Calculated properties

According to DFT (LDA), BaSbAsBi in Cm has a calculated E_gap of 0.0 eV. According to HLE16, Ag2Au2SeS in Pm has a calculated E_gap of 2.6 eV. At the DFT-HSE06 level, In₃GaAl₂Sb₆ in Pmm2 shows a calculated E_gap of 0.9 eV. According to DFT-PBEsol, MgHg₂Zn₃S₆ in Cm has a calculated E_gap of 1.0 eV.